| formula | space group | system | functional | remark | result | lab value |
|---|---|---|---|---|---|---|
| Ca4Al5NiO13 | P1, no. 1 | far configuration | DFT-r2SCAN | doubtful: the cell, or its vacuum, may be too small for this result | interaction energy of the pair (negative for attraction) -0.008 eV | - |
| L12 Ni3Fe | Pm-3m, no. 221 | - | DFT-HSE06 | - | density of states within about 0.4 eV of the Fermi level 0.211 states/eV per atom; spin polarisation near the Fermi level 3.69 %; largest spin moment on one atom 3.569 μB | ordered moment 2.97 μB (Cu3Au type (L1_2), for Fe, 298 K, neutron diffraction and magnetization) |
| Y3Ge2 | P4/mbm | (101) surface, 7.3 Å film | DFT-PBEsol | - | density of states within about 0.2 eV of the Fermi level 1.037 states/eV per atom | - |
| Hf3Zr2S5Se5 | P3m1 | neutral S-on-Se antisite (site 1 of 5), 45-atom cell | HSE06+D3(BJ) | - | theoretical widest gap near the Fermi level 1.282 eV; theoretical gap between filled and empty levels 1.282 eV | - |